Crystal  Symmetry  Case  Method  Remark  Result
dissociation of adsorbed Al(CH3)Br into adsorbed AlBr and CH3 on the Al-terminated Al3Ti(110) surface  -  -  harmonic transition-state theory on RPBE//rev-vdW-DF2  -  log10 of the forward rate constant in s⁻¹ (200 °C) 7.4; log10 of the forward rate constant in s⁻¹ (300 °C) 8.3; log10 of the forward rate constant in s⁻¹ (400 °C) 8.9; log10 of the backward rate constant in s⁻¹ (300 °C, per site at unit coverages) 11.3
3C-SiC  F-43m  Ca on Si's site, charge -1, 1 unpaired electron, no free-carrier scattering, 1e20 defects/cm³  PBEsol (partly with r2SCAN force constants) + T-matrix and Boltzmann transport  the same calculation in r2SCAN missed its lab check on dopants that give free carriers; the defect's scattering is probably a little low; leaves out scattering by the defect's spin or reorientation; may not be converged in the phonon mesh; from a small supercell, whose images affect the defect strongly; sensitive to a small gap between the defect's levels  lattice thermal conductivity at 300 K (with only the defect's force-constant change) 180 W/(m K)
antipolar orthorhombic (Pbca) HfO2  -  clamped to the polar phase's (001) plane at +3% biaxial strain, in its own lowest orientation  DFT-PBEsol  not checked against measurements  shortest edge of the pseudocubic cell 4.872 Å; middle edge of the pseudocubic cell 5.168 Å; longest edge of the pseudocubic cell 5.385 Å
an extra O atom in amorphous Ru70Ta30  -  in one cell, at the highest saddle of the easiest endless path, with nearby atoms Ta 1.96, Ta 1.97, Ru 2.12 Å away  DFT-r2SCAN  a learned potential made the glass  Bader charge of O -1.21 e; rough partial volume of O 8.9 Å³; largest displacement of a host atom (one of Ta) 0.45 Å
monoclinic (P21/c) ZrO2 with Gd on 6.25% of the cation sites and compensating vacancies on 1.56% of the O sites  -  clamped to the polar phase's (111) plane at +3% biaxial strain, in its own lowest orientation, one quasi-random Zr30Gd2O63 cell  DFT-PBEsol  not checked against measurements  shortest edge of the pseudocubic cell 5.023 Å; middle edge of the pseudocubic cell 5.172 Å; longest edge of the pseudocubic cell 5.364 Å
OH-terminated a-InGaZnO4 (rearranged) after substitution of F for 5.2 OH per nm²  -  reaction OH(surface) + 1/2 F2(g) → F(surface) + 1/2 O2(g) + 1/2 H2(g), in-plane supercell area: 1.16 nm2  r2SCAN+rVV10  not checked against measurements; one patch of a glass that a learned potential made  mean reaction energy (from zero up to this coverage) -0.52 eV
perovskite SrTiO3 with 1 Zr for Ti in 4 formula units  -  (001) film clamped to the lattice of SrMoO3, space group P1, pseudocubic axes a ≤ b  PBEsol on r2SCAN+rVV10 geometries  this method missed its lab check; for one orientation of the dopants  optical permittivity along a 5.55; optical permittivity along b 5.56; optical permittivity along c 5.50
α-cristobalite SiO2(101) surface with 4.9 NH2/nm²  -  band of the Hf-N stretch of N bonded to two C and Hf (mixed with the rock of CH3 bonded to C; rock of CH3 bonded to N; 2 modes per cell) at the reacting site after the step N-H* + Hf(NEtMe)4 → N-Hf(NEtMe)3* + HNEtMe, slab model with a cell area of 1.6 nm²  r2SCAN+rVV10  such values missed their lab check in r2SCAN+rVV10; one of several forms of this termination; the product may have lower forms  harmonic wavenumber of the band's lowest mode 564 cm-1; harmonic wavenumber of the band's highest mode 571 cm-1; harmonic wavenumber (as seen by a field normal to the surface) 571 cm-1; harmonic wavenumber (as seen by a field parallel to the surface) 566 cm-1
inward diffusion of O at the Rh(111) surface  -  the most weakly bound atom of an adsorbed layer of 10.6 O atoms/nm² (6 per cell), with the others left on the surface, from its most stable site up to 2.15 Å deep to that 2.15 to 4.3 Å deep  rev-vdW-DF2  not checked against measurements  overall barrier (without zero-point energy) 2.05 eV; zero-point correction to the barrier -0.03 eV; rate prefactor (300 °C) 8.3e+12 s⁻¹
bare (10-10) face of hexagonal wurtzite ZnO  -  top Zn atom (originally bonded to 3 O) carrying 2 Cl and 1 TMEDA (the surface has 2 H on its O atoms; TMEDA = tetramethylethylenediamine), in-plane supercell area: 1.34 nm2  r2SCAN+rVV10  a state may be metastable  Bader charge of the Zn atom 1.20 e; total Bader charge of the ligands -1.07 e; outward displacement of the Zn atom 1.92 Å; length of the Zn atom's shortest bond to the surface 1.89 Å; number of the Zn atom's remaining bonds to the surface 1
zinc-blende GeSi  F-43m  Au on Ge's site  G0W0@r2SCAN + r2SCAN relaxation energies  spin-orbit coupling matters here, and is left out; less sure for a partly filled d or f shell; not converged with the cell's size; not checked against measurements  transition level above valence band (0/-1) 0.60 eV
zircon-type ZrSiO4  -  Zr vacancy, charge -3, spin 1/2, about Cs symmetry, nucleus: Zr with 8 O at 2.13 to 2.28 Å, 4.59 Å from the atom with the most spin  PBEsol on HSE06 geometries  this charge is never the stable one; the state is in doubt; the isotropic part is numerically unsure by about 3 MHz; the isotropic part lacks core polarization  isotropic ⁹¹Zr hyperfine coupling a 0.96 MHz